[DFT (r2SCAN)] Mn2IrPd2Cu in P4/mmm: largest site-resolved magnetic moment = 3.88 Bohr magnetons, saturation magnetisation μ_0M_s = 0.00 T, abs((N_↑ − N_↓)/(N_↑ + N_↓)) at EF = 0.00 %, FM stabilisation energy against the most favourable competing order = -216 meV per magnetic atom
[DFT (r2SCAN)] calcium iron arsenide (CaFeAs2) in P2_1/m: theoretical electronic band gap = 0.08 eV
[DFT (r2SCAN)] Al5N3O3 in Pmm2: formation enthalpy = -2.28 eV atom⁻¹
[DFT (r2SCAN)] Cr-Co-Ga compound Cr5Co11Ga8 in P-42m: K0 = 166 GPa